Compound  Space group  Case  Theory  Remark  Result  expt.
VHfSi<sub>4</sub>  Amm2, #38  -  PBE  -  cell volume per atom 15 Å3/atom  -
MnNiP  P-62m  +1.5% biaxial strain in the (0001) plane  LDA  -  magnetization M 0.7 μB/atom  -
ScGa2AlO6  R3  -  SevenNet-l3i5 (machine-learned potential)  -  E<sub>f</sub> -2.5 eV atom⁻¹  -
ordered AlSe<sub>0.5</sub>S<sub>0.5</sub>  P-6m2, #187  -  PBE+D4  -  lowest optical phonon frequency at Γ (imaginary shown as negative) 27.48 cm-1  -
Al1 O3 Ti1  R3c  -  PBEsol  -  E<sub>f</sub> -3.0 eV atom⁻¹  -
YAl3O6  C2/m  -  PBE  -  electron effective mass 0.39 m₀  -
Ni2CuZn3  P4/mmm  -1% biaxial strain in the (110) plane  PBEsol  -  ε<sub>⊥</sub> (normal to the (110) plane) 0.962 %  -
AuO2  I41/amd  -  PBEsol  -  DOS near E<sub>F</sub> (about ±0.2 eV) 0.382 states/eV per atom; ΔE relative to Fd-3m -26.20 meV per atom  -
Al<sub>3</sub>PAs<sub>2</sub>  P3m1, #156  -1% uniaxial strain along [11-20]  PBE  -  mean transverse strain ε<sub>trans</sub> 0.243 %  -
CuAlSb2P2  C2  -  MACE-MPA-0 (machine-learned potential)  -  bulk modulus B 42 GPa  -
β-Y2Si2O7  C2/m  -  PBE  -  d<sub>min</sub>(O–first shell) 1.640 Å; largest O–ligand distance in the first coordination shell 1.649 Å  -
ordered AlP<sub>0.25</sub>As<sub>0.75</sub>  Pmm2, #25  -  r²SCAN  -  electron effective mass 0.31 m₀  -
ZnCdMgTe<sub>3</sub>  P3m1, #156  -  r²SCAN  -  electron effective mass 0.13 m₀  -
Bi<sub>2</sub>S<sub>3</sub>  -  2D form, -2% biaxial strain in its plane  SCAN  -  electron affinity χ 4.3 eV  -
Mo4FeCoB4  P4/m  +2% biaxial strain in the (110) plane  PBE  -  DOS near E<sub>F</sub> (about ±0.2 eV) 0.590 states/eV per atom; spin polarization P close to the Fermi level -15.98 %; largest local spin magnetic moment μ<sub>spin</sub> 1.869 μB; strain energy E<sub>s</sub> 13.91 meV per atom; average in-plane normal stress (+ tensile, − compressive) 10.63 GPa  -
SrHfCu10  P6/mmm  -  PBEsol  -  bulk modulus B 124 GPa  -
Al<sub>2</sub>ScLaO<sub>6</sub>  R32, #155  -  PBE  without LO-TO splitting  highest Γ-point phonon frequency 734 cm-1  -
H  Cmmm  +0.75% shear strain between [010] and [100]  GW (G0W0 from LDA)  -  calculated band gap 14.1 eV  unstrained H2 (solid, P63/mmc): band gap = 15.0 eV (solid molecular hydrogen)
MnBa<sub>2</sub>HgO<sub>4</sub>  P4/mmm, #123  -  SevenNet-l3i5 (machine-learned potential)  -  bulk modulus B 31 GPa  -
ordered Hf<sub>0.5</sub>Zr<sub>0.5</sub>O<sub>2</sub>  Pc, #7  at 16 GPa  GLLB-SC  doubtful  electron effective mass 0.99 m₀  -
hexagonal WC  P-6m2  -  PBE  -  lattice parameter along the a axis 2.924 Å; c 2.850 Å; density ρ 15.41 g/cc; average nearest-neighbor distance ⟨d<sub>NN</sub>⟩ 2.209 Å; d<sub>min</sub>(W–first shell) 2.209 Å; largest W–ligand distance in the first coordination shell 2.209 Å  a = 2.906, c = 2.839 Å (δ-WC, hexagonal, 298 K), density = 15.77 g/cm³ (hexagonal, X-ray density)
t-Te  -  -1% biaxial strain in the (0001) plane  PBE  -  lowest optical phonon frequency at Γ (imaginary shown as negative) 80.89 cm-1  -
In<sub>4</sub>B<sub>4</sub>As<sub>3</sub>Sb<sub>5</sub>  Pmm2, #25  -  PBEsol  -  cell volume per atom 23 Å3/atom  -
Zr4InAlN2  P-6m2  +2% biaxial strain in the (0001) plane  PBEsol  -  lattice parameter along the a axis 3.311 Å; c 14.32 Å; density ρ 6.532 g/cc; average nearest-neighbor distance ⟨d<sub>NN</sub>⟩ 2.459 Å; d<sub>min</sub>(Al–first shell) 2.970 Å; largest Al–ligand distance in the first coordination shell 3.311 Å  -